Simulation summary

glassy InGaZnO4, O atom (bonded to 1 In, 2 Ga and 1 Zn; 3.75 Å from the defect) at an O vacancy (charge +2; the missing O was bonded to 1 In, 1 Ga and 1 Zn; nearest metals In at 2.1 Å, Zn at 2.2 Å, Ga at 2.4 Å, Zn at 2.9 Å and Zn at 3.0 Å) / LAK on r2SCAN geometries (remark: such values missed their lab check; a learned potential made the glass) / ¹⁷O QCC (C_Q): -4.22 MHz